First-principles data

When wurtzite-type Al0.75Sc0.25N with lutetium substituted on 12.5% of the cation sites (cell and ions relaxed to zero stress, single Al30Sc12Lu6N48 SQS cell) is calculated with DFT-LDA (remark: the same calculation in r2SCAN+rVV10 missed its lab check), the ε∞ (E ⊥ c) is 5.49 and the extraordinary component of the high-frequency dielectric tensor, E ∥ c is 5.81. We ran GGA-PBEsol on wurtzite AlN co-doped with Zn (4.17% of cation sites) and Ti (4.17% of cation sites) (cell and ions relaxed to zero stress, single Al44Zn2Ti2N48 SQS cell) (remark: the same calculation in r2SCAN+rVV10 missed its lab check) and found that its ε∞ (E ⊥ c) is 4.80 and its extraordinary component of the high-frequency dielectric tensor, E ∥ c is 5.10. We ran GGA-PBEsol on wurtzite GaN with Sr on 12.5% of the cation sites and Ge on 12.5% of the cation sites (stress-free, one quasi-random Ga36Sr6Ge6N48 cell) (remark: the same calculation in r2SCAN+rVV10 missed its lab check; the gap is narrow, which makes responses unsure) and found that its ε∞ (E ⊥ c) is 6.47 and its extraordinary component of the high-frequency dielectric tensor, E ∥ c is 6.56. We ran HSE on wurtzite Al0.67Sc0.33N with Zn on 4.17% of the cation sites and Hf on 4.17% of the cation sites (stress-free, one quasi-random Al28Sc16Hf2Zn2N48 cell) (remark: the same calculation in r2SCAN+rVV10 missed its lab check) and found that its ε∞ (E ⊥ c) is 4.89 and its extraordinary component of the high-frequency dielectric tensor, E ∥ c is 5.15. We ran r²SCAN on wurtzite-type GaN with scandium substituted on 25% of the cation sites ((0001) film, εxx = εyy = 0%, single SQS cell (Ga36Sc12N48)) (remark: the same calculation in r2SCAN+rVV10 missed its lab check) and found that its ε∞ (E ⊥ c) is 5.66 and its extraordinary component of the high-frequency dielectric tensor, E ∥ c is 5.82. When wurtzite-type ZnO with magnesium substituted on 50% of the cation sites ((0001) film, εxx = εyy = -1%, single SQS cell (Zn24Mg24O48)) is calculated with r²SCAN (remark: the same calculation in r2SCAN+rVV10 missed its lab check), the ε∞ (E ⊥ c) is 3.37 and the extraordinary component of the high-frequency dielectric tensor, E ∥ c is 3.45. When wurtzite GaN with Mg on 6.25% of the cation sites and Mo on 2.08% of the cation sites (stress-free, one quasi-random Ga44Mg3MoN48 cell) is calculated with r2SCAN+rVV10 (remark: this method missed its lab check), the ε∞ (E ⊥ c) is 5.57 and the extraordinary component of the high-frequency dielectric tensor, E ∥ c is 5.80. We ran GGA-PBEsol on wurtzite GaN co-doped with Zn (16.7% of cation sites) and Si (16.7% of cation sites) ((0001) film, εxx = εyy = +2%, single SQS cell (Ga32Zn8Si8N48)) (remark: the same calculation in r2SCAN+rVV10 missed its lab check) and found that its ε∞ (E ⊥ c) is 5.96 and its extraordinary component of the high-frequency dielectric tensor, E ∥ c is 6.04. We ran r2SCAN+rVV10 on wurtzite AlN co-doped with Mg (16.7% of cation sites) and Hf (16.7% of cation sites) ((0001) film, εxx = εyy = -3%, single SQS cell (Al32Mg8Hf8N48)) (remark: this method missed its lab check) and found that its ε∞ (E ⊥ c) is 4.77 and its extraordinary component of the high-frequency dielectric tensor, E ∥ c is 5.00. When wurtzite AlN co-doped with In (12.5% of cation sites) and La (12.5% of cation sites) (cell and ions relaxed to zero stress, single Al36In6La6N48 SQS cell) is calculated with GGA-PBEsol (remark: the same calculation in r2SCAN+rVV10 missed its lab check), the ε∞ (E ⊥ c) is 5.74 and the extraordinary component of the high-frequency dielectric tensor, E ∥ c is 5.92. We ran r²SCAN on wurtzite-type GaN with gadolinium substituted on 8.33% of the cation sites ((0001) film, εxx = εyy = +1%, single SQS cell (Ga44Gd4N48)) (remark: the same calculation in r2SCAN+rVV10 missed its lab check) and found that its ε∞ (E ⊥ c) is 5.72 and its extraordinary component of the high-frequency dielectric tensor, E ∥ c is 5.79. We ran GGA-PBEsol on wurtzite AlN co-doped with Mg (8.33% of cation sites) and Si (8.33% of cation sites) ((0001) film, εxx = εyy = -1%, single SQS cell (Al40Mg4Si4N48)) (remark: the same calculation in r2SCAN+rVV10 missed its lab check) and found that its ε∞ (E ⊥ c) is 4.55 and its extraordinary component of the high-frequency dielectric tensor, E ∥ c is 4.81. We ran DFT-LDA on w-ZnO containing uncompensated V_O at 4.17% of the O sites (Zn48O46 supercell, cell shape and volume relaxed to zero stress) (remark: the same calculation in r2SCAN+rVV10 missed its lab check) and found that its ε∞ (E ⊥ c) is 4.94 and its extraordinary component of the high-frequency dielectric tensor, E ∥ c is 5.04. When wurtzite AlN co-doped with Zn (16.7% of cation sites) and Si (16.7% of cation sites) (cell and ions relaxed to zero stress, single Al32Zn8Si8N48 SQS cell) is calculated with HSE (remark: the same calculation in r2SCAN+rVV10 missed its lab check), the ε∞ (E ⊥ c) is 4.35 and the extraordinary component of the high-frequency dielectric tensor, E ∥ c is 4.52. We ran r²SCAN on wurtzite AlN with Sc on 41.7% of the cation sites, with the dopants filling adjacent basal planes in turn (stress-free, Al28Sc20N48 cell) (remark: the same calculation in r2SCAN+rVV10 missed its lab check) and found that its ε∞ (E ⊥ c) is 5.20 and its extraordinary component of the high-frequency dielectric tensor, E ∥ c is 5.19. We ran r²SCAN on wurtzite Al0.75Sc0.25N with Zn on 8.33% of the cation sites and Ti on 8.33% of the cation sites (stress-free, one quasi-random Al28Sc12Ti4Zn4N48 cell) (remark: the same calculation in r2SCAN+rVV10 missed its lab check) and found that its ε∞ (E ⊥ c) is 5.28 and its extraordinary component of the high-frequency dielectric tensor, E ∥ c is 5.63.